crystal	case	method	remark	bulk-referenced ionization potential (average of the two surfaces) [eV]
a free-standing (010) film of 6 cation layers cut from polar orthorhombic (Pca21) Hf0.5Zr0.5O2	polar axis c, Hf and Zr in alternate planes, with 1 NH3 taken up on each face per 27 Å² cell	HSE06 on r²SCAN+rVV10 geometries	this method missed its lab check; sensitive to the arrangement of H; the k-mesh can miss a band edge	6.38